crystal; method; remark; result
crystalline Ta3W electrode on a-Al2O3; r2SCAN; a learned potential made the glass; "vacuum work function of the separated metal slab 4.759 eV; unrelaxed work of separation 3.220 J/m²"
largely disordered LuRu electrode on a-ZrO2, with 2 interfacial O atoms per nm²; r2SCAN; a learned potential made the glass; "vacuum work function of the separated metal slab 3.505 eV; unrelaxed work of separation 5.349 J/m²"
La3Co electrode on a-HfO2; r2SCAN; a learned potential made the glass; vacuum work function of the separated metal slab 2.674 eV
Bi on amorphous ZrO2; r2SCAN; a learned potential made the glass; "vacuum work function of the separated metal slab 4.057 eV; unrelaxed work of separation 0.198 J/m²"
crystalline Ti3WC4 electrode on a-ZrO2, with 2 interfacial O atoms per nm²; r2SCAN; a learned potential made the glass; "vacuum work function of the separated metal slab 5.295 eV; unrelaxed work of separation 3.088 J/m²"
crystalline HfWN2 on amorphous HfO2 with 7 O/nm² between them; r2SCAN; a learned potential made the glass; vacuum work function of the separated metal slab 5.686 eV
Zr3Ru electrode on a-HfO2; r2SCAN; a learned potential made the glass; "vacuum work function of the separated metal slab 3.371 eV; unrelaxed work of separation 3.497 J/m²"
Au3Zn electrode on a-HfO2; r2SCAN; a learned potential made the glass; "vacuum work function of the separated metal slab 4.611 eV; unrelaxed work of separation 0.888 J/m²"
crystalline TiAlN2 electrode on a-HfO2, with 2 interfacial O atoms per nm²; r2SCAN; a learned potential made the glass; "vacuum work function of the separated metal slab 4.581 eV; unrelaxed work of separation 4.046 J/m²"
crystalline Ta3YN4 electrode on a-Al2O3, with 7 interfacial O atoms per nm²; r2SCAN; a learned potential made the glass; vacuum work function of the separated metal slab 4.179 eV
largely disordered Nb3La on amorphous ZrO2; r2SCAN; a learned potential made the glass; "vacuum work function of the separated metal slab 3.041 eV; unrelaxed work of separation 3.823 J/m²"
CuFe electrode on a-HfO2; r2SCAN; a learned potential made the glass; "vacuum work function of the separated metal slab 4.223 eV; unrelaxed work of separation 1.277 J/m²"
largely disordered Zr3Ru on amorphous HfO2 with 2 O/nm² between them; r2SCAN; a learned potential made the glass; "vacuum work function of the separated metal slab 3.700 eV; unrelaxed work of separation 4.309 J/m²"
BeSi3 electrode on a-HfO2; r2SCAN; a learned potential made the glass; "vacuum work function of the separated metal slab 4.233 eV; unrelaxed work of separation 3.025 J/m²"
crystalline MoAlN2 electrode on a-HfO2, with 4.5 interfacial O atoms per nm²; r2SCAN; a learned potential made the glass; vacuum work function of the separated metal slab 5.788 eV
crystalline HfScN2 on amorphous Al2O3 with 2 O/nm² between them; r2SCAN; a learned potential made the glass; "vacuum work function of the separated metal slab 4.658 eV; unrelaxed work of separation 3.794 J/m²"
crystalline Zr electrode on a-HfO2; r2SCAN; a learned potential made the glass; "vacuum work function of the separated metal slab 3.756 eV; unrelaxed work of separation 4.240 J/m²"
CaMn electrode on a-ZrO2; r2SCAN; a learned potential made the glass; "vacuum work function of the separated metal slab 2.911 eV; unrelaxed work of separation 3.160 J/m²"
crystalline AlMo electrode on a-Al2O3, with 4.5 interfacial O atoms per nm²; r2SCAN; a learned potential made the glass; "vacuum work function of the separated metal slab 4.778 eV; unrelaxed work of separation 2.595 J/m²"
CoMg on amorphous ZrO2; r2SCAN; a learned potential made the glass; "vacuum work function of the separated metal slab 3.461 eV; unrelaxed work of separation 2.030 J/m²"
largely disordered Sr3Ni on amorphous Al2O3; r2SCAN; a learned potential made the glass; "vacuum work function of the separated metal slab 2.611 eV; unrelaxed work of separation 3.018 J/m²"
Ru3Ba electrode on a-ZrO2; r2SCAN; a learned potential made the glass; "vacuum work function of the separated metal slab 2.368 eV; unrelaxed work of separation 1.975 J/m²"
CoTc electrode on a-HfO2; r2SCAN; a learned potential made the glass; "vacuum work function of the separated metal slab 4.309 eV; unrelaxed work of separation 2.502 J/m²"
crystalline Nb3MoC4 on amorphous Al2O3 with 2 O/nm² between them; r2SCAN; a learned potential made the glass; "vacuum work function of the separated metal slab 5.551 eV; unrelaxed work of separation 2.071 J/m²"
AuZr electrode on a-Al2O3; r2SCAN; a learned potential made the glass; "vacuum work function of the separated metal slab 3.663 eV; unrelaxed work of separation 2.008 J/m²"
crystalline HfTaN2 electrode on a-Al2O3, with 2 interfacial O atoms per nm²; r2SCAN; a learned potential made the glass; "vacuum work function of the separated metal slab 5.477 eV; unrelaxed work of separation 1.936 J/m²"
crystalline Mo3Au on amorphous HfSiO4 with 2 O/nm² between them; r2SCAN; a learned potential made the glass; "vacuum work function of the separated metal slab 4.861 eV; unrelaxed work of separation 1.353 J/m²"
Re3Ni electrode on a-HfO2; r2SCAN; a learned potential made the glass; "vacuum work function of the separated metal slab 4.514 eV; unrelaxed work of separation 2.367 J/m²"
IrRu electrode on a-Al2O3; r2SCAN; a learned potential made the glass; "vacuum work function of the separated metal slab 4.755 eV; unrelaxed work of separation 1.622 J/m²"
Fe3Mo on amorphous ZrO2; r2SCAN; a learned potential made the glass; "vacuum work function of the separated metal slab 4.162 eV; unrelaxed work of separation 2.628 J/m²"
crystalline Ta3HfC4 on amorphous HfO2 with 7 O/nm² between them; r2SCAN; a learned potential made the glass; vacuum work function of the separated metal slab 5.313 eV
crystalline Mo3Ti electrode on a-ZrO2, with 7 interfacial O atoms per nm²; r2SCAN; a learned potential made the glass; "vacuum work function of the separated metal slab 5.187 eV; unrelaxed work of separation 2.310 J/m²"